Within rev-vdW-DF2//r²SCAN+rVV10, the etch reaction MnCl2(s) + 2 SMe2(g) → MnCl2(SMe2)2(g) of bulk MnCl2 (R-3m) (remark: only r2SCAN+rVV10 has a lab check's verdict) is found to have an overall energy of reaction per atom etched of 0.19 eV. The etch reaction CuCl2(s) + 2 CNCH3(g) → CuCl2(CNCH3)2(g) of crystalline CuCl2 (C2/m) was studied in RPBE//r²SCAN+rVV10 (remark: only r2SCAN+rVV10 has a lab check's verdict), where its overall energy of reaction per atom etched equals -0.94 eV. Within ωB97M-V//r²SCAN+rVV10, the etch reaction SrF2(s) + CF3COOH(g) → SrF(CF3COO)(g) + HF(g) of crystalline SrF2 (Fm-3m) (remark: only r2SCAN+rVV10 has a lab check's verdict) is found to have an overall energy of reaction per atom etched of 4.02 eV. Within ωB97M-V//r²SCAN+rVV10, the reaction Hf* + 4 F* + DME(g) → Hf vacancy + HfF4(DME)(g) (DME = 1,2-dimethoxyethane) at a top Hf atom (originally bonded to 6 F; already out on the surface, 6.3 Å from its lattice site) on fluorinated (-111)-oriented slab of monoclinic HfO2 with 18.3 × 10¹⁴ fluorine atoms per cm² (rebuilt surface geometry, in-plane cell area 1.31 nm²) (remark: not checked against measurements; the surface has many rebuilt forms, and lower ones may exist; the surface is metastable, as it has a lower form) is found to have an overall energy of reaction per atom etched of 1.07 eV. The reaction Zn* + 2 F* + CH3OH(g) → ZnF(OCH3)(g) + HF(g) at the added Zn atom (originally bonded to 5 F) on ZnF2(110) plus one ZnF2 unit (1.65 nm^2 surface supercell) was studied in rev-vdW-DF2//r²SCAN+rVV10 (remark: r2SCAN+rVV10 missed its lab check on which materials etch), where its overall energy of reaction per atom etched equals 2.11 eV. The etch reaction Fe(s) + 2 CH3COOH(g) → Fe(CH3COO)2(g) + H2(g) of bulk iron (Im-3m) was studied in rev-vdW-DF2//r²SCAN+rVV10 (remark: only r2SCAN+rVV10 has a lab check's verdict; its electronic state is in doubt), where its overall energy of reaction per atom etched equals 1.51 eV. The reaction Sn* + 4 F* + 2 NMe3(g) → Sn vacancy + SnF4(NMe3)2(g) at a top Sn atom (originally bonded to 5 O and 1 F) on fluorinated (110) face of rutile-phase SnO2 carrying 9.3 fluorine atoms per square nanometer (1.29 nm^2 surface supercell) was studied in ωB97M-V//r²SCAN+rVV10 (remark: not checked against measurements; sensitive to the slab's thickness), where its overall energy of reaction per atom etched equals 3.05 eV. Within HSE06-D3(BJ)//r²SCAN+rVV10, the reaction La* + 3 Cl* + DME(g) → La vacancy + LaCl3(DME)(g) (DME = 1,2-dimethoxyethane) at a top La atom (originally bonded to 8 Cl) on LaCl3 surface with (10-10) orientation (1.96 nm^2 surface supercell) (remark: not checked against measurements) is found to have an overall energy of reaction per atom etched of 3.30 eV. The reaction Al* + 3 F* + 2 CH3CN(g) → Al vacancy + AlF3(CH3CN)2(g) at a top Al atom (originally bonded to 6 F) on 6-fold site of α-AlF3(01-12) (1.92 nm^2 surface supercell) was studied in r²SCAN+rVV10 (remark: not checked against measurements), where its overall energy of reaction per atom etched equals 3.80 eV. Within ωB97M-V//r²SCAN+rVV10, the etch reaction ZrF4(s) + NMe3(g) → ZrF4(NMe3)(g) of crystalline ZrF4 (C2/c) (remark: only r2SCAN+rVV10 has a lab check's verdict) is found to have an overall energy of reaction per atom etched of 1.40 eV. The etch reaction HfF4(s) + 2 Hdmae(g) → HfF2(dmae)2(g) + 2 HF(g) (dmae = 2-dimethylaminoethoxide) of crystalline HfF4 (C2/c) was studied in ωB97M-V//r²SCAN+rVV10 (remark: only r2SCAN+rVV10 has a lab check's verdict), where its overall energy of reaction per atom etched equals 2.29 eV. The etch reaction MgF2(s) + 2 CF3COOH(g) → Mg(CF3COO)2(g) + 2 HF(g) of crystalline MgF2 (P42/mnm) was studied in HSE06-D3(BJ)//r²SCAN+rVV10 (remark: only r2SCAN+rVV10 has a lab check's verdict), where its overall energy of reaction per atom etched equals 3.28 eV.